Calculated properties

Compound  Space group  System  Theory  Calculated energy gap [eV]  lab value
Al2NP  Pmc2_1  -3% uniaxial strain along [010]  B3LYP  2.2  -
ScZr2N  Cmmm  -  DFT (LDA)  0.0  -
HfPd2Sn  Fm-3m  on the lattice of LiPd2Sn  hybrid DFT (HSE06)  0.0  -
rhombohedral BiFeO3  R3c  -  DD-PBE0  2.1  -
Sr3ZnO4  I-42m  -  DFT (r2SCAN)  2.8  -
Ga2SSe2  Imm2  -  DD-PBE0  2.4  -
ordered Sc0.25Ga0.5Al0.25N  P3m1  -4.5% biaxial strain in the (0001) plane  hybrid DFT (HSE06)  3.5  -
ordered ZnS0.5Se0.5  Pmn2_1  -  mTASK  3.4  -
ordered Cd0.125Zn0.875S0.75Se0.25  P3m1  -  GLLB-SC  2.5  -
cubic perovskite KTaO3  -  +3.6% shear strain between [001] and [110]  HLE16  2.1  KTaO3 (Pm-3m): band gap = 3.5 eV (n-type)
ZrTaTi2  Fm-3m  -  hybrid DFT (HSE06)  0.0  -
Ga2AlAs3  Cmc21  -  hybrid DFT (HSE06)  1.7  -
CH3Cl  Cmc2_1  at 6 GPa  HSE06+D3  7.1  -
BaY2S2Se2  Cccm  -  hybrid DFT (HSE06)  3.1  -
Sc6TaSbO2  Fm-3m  on the lattice of Sc6TaNbO2  HSE12s  0.0  -
CdPtH6  R-3  -  WC  0.9  -